Within r²SCAN+rVV10, a slab model of the orthorhombic Pbcn Hf0.5Zr0.5O2 (010) surface (free-standing, 6 cation layers) (Miller indices referred to a 4.9 × 5.7 × 5.2 Å cell, alternating Hf and Zr planes, 2 H2O adsorbed per 26 Å² cell on each surface) (remark: not checked against measurements; the bare film is only metastable; it may have no barrier to the lower form; sensitive to the arrangement of H; only metastable) is found to have a change in ionisation energy from the bare film (from the bulk band edge, mean of both faces) of -1.30 eV.